1. Zn3S2Te (I-4m2): DFT (LDA) ΔH_f -0.69 eV per atom
2. rubidium vanadium iodide (RbVI6) (C2/m): WC (remark: doubtful: it includes the strain energy of another functional's geometry) ΔH_f -0.77 eV per atom